According to PBEsol, a (001) film of Fe2Pd6Ag (about 8 Å thick (on the ordered crystal's own axes)) has a DOS near E_F (about ±0.2 eV) of 0.737 states/eV per atom, a spin polarization ratio near the Fermi energy of -58.95 % and a largest atomic spin magnetic moment of 3.393 Bohr magnetons.

According to r2SCAN, the beta-Nb2C(10-10) surface (space group P-31m, No. 162) (thickness t = 10.9 Å) has a DOS near E_F (about ±0.2 eV) of 0.534 states/eV per atom.

According to r2SCAN, the (0001) surface of Co3Zn2Ge2 (space group R-3m) (19.3 Å film) has a DOS near E_F (about ±0.2 eV) of 0.564 states/eV per atom.

According to v2-sregTM, the Ga1 Se1 Zr1(100) surface (space group P4/nmm, No. 129) (thickness t = 9.1 Å) has a DOS near E_F (about ±0.2 eV) of 0.642 states/eV per atom.

At the PBEsol level, In1 Pd2 Zr3 (space group P4/mmm, No. 123) shows a DOS near E_F (about ±0.2 eV) of 0.881 states/eV per atom.

At the rSCAN level, the L21 Co2MnGa(110) surface (thickness t = 6.0 Å) shows a DOS near E_F (about ±0.2 eV) of 0.936 states/eV per atom, a spin polarization ratio near the Fermi energy of -19.96 % and a largest atomic spin magnetic moment of 3.469 Bohr magnetons.

According to PBEsol, the Cr1 Rh2(10-10) surface (space group P63/mmc, No. 194) (thickness t = 4.6 Å) (remark: doubtful) has a DOS near E_F (about ±0.2 eV) of 1.284 states/eV per atom, a spin polarization ratio near the Fermi energy of 8.01 % and a largest atomic spin magnetic moment of 1.562 Bohr magnetons.

At the PBEsol level, the Ni5 Pd1(10-10) surface (space group P-3m1, No. 164) (thickness t = 4.4 Å) shows a DOS near E_F (about ±0.2 eV) of 1.846 states/eV per atom, a spin polarization ratio near the Fermi energy of -80.37 % and a largest atomic spin magnetic moment of 0.858 Bohr magnetons.

At the r2SCAN+D3(BJ)-ATM level, the (11-20) surface of YCuSi (space group P63/mmc) (8.2 Å film) shows a DOS near E_F (about ±0.2 eV) of 0.405 states/eV per atom.

According to r2SCAN, the (110) surface of AuZn2Ga (space group P4/mmm) (9.8 Å film) has a DOS near E_F (about ±0.2 eV) of 0.233 states/eV per atom.

According to HSE06, the C1 N2 Nb2 W1(11-20) surface (space group P-6m2, No. 187) (thickness t = 4.4 Å) has a DOS near E_F (about ±0.2 eV) of 0.472 states/eV per atom.

According to r2SCAN+SOC, a thin (001)-oriented layer of Cu2 Pt1 (~11 Å thick, outermost Cu replaced by Fe) has a DOS near E_F (about ±0.2 eV) of 0.553 states/eV per atom, a largest atomic spin magnetic moment of 3.442 Bohr magnetons and a magnitude of the largest atomic orbital magnetic moment of 0.077 Bohr magnetons.

According to r2SCAN, the Al1 Cu1 Pd1 Zn1(110) surface (space group F-43m, No. 216) (thickness t = 4.2 Å) (remark: doubtful: the k-mesh, or the interpolation on it, may be too coarse) has a DOS near E_F (about ±0.2 eV) of 0.521 states/eV per atom.

At the PBEsol level, the (101) surface of Ti4CoBi2 (space group I4/mcm) (8.7 Å film) shows a DOS near E_F (about ±0.2 eV) of 1.207 states/eV per atom.

According to PBEsol, the Pt1 Sn1 U1(10-10) surface (space group P-62m, No. 189) (thickness t = 19.0 Å) has a DOS near E_F (about ±0.2 eV) of 2.347 states/eV per atom, a spin polarization ratio near the Fermi energy of 71.31 % and a largest atomic spin magnetic moment of 2.370 Bohr magnetons.

According to HISS, the Cu4 La1 Sc1(10-10) surface (space group P6/mmm, No. 191) (thickness t = 11.0 Å) has a DOS near E_F (about ±0.2 eV) of 0.535 states/eV per atom.